We ran r2SCAN meta-GGA on Ba<sub>2</sub>FNbO<sub>9</sub>P<sub>2</sub> (P2<sub>1</sub>, monoclinic) and found that its dimensionless Fröhlich coupling strength for electrons is 7.33, its Fröhlich polaron coupling constant for holes is 9.70 and its mean LO phonon frequency ω<sub>LO</sub> is 55 meV.